First-principles data

[r2SCAN meta-GGA] Nb₉Pd (#166), wavelength: 633, thickness: 10: average 400–700 nm optical absorption per particle volume for a small spherical nanoparticle in water = 12.7 μm² per μm³, average 700–1350 nm optical absorption per particle volume for a small spherical nanoparticle in water = 2.6 μm² per μm³, average interband ε_2 from 800 to 2500 nm = 78.8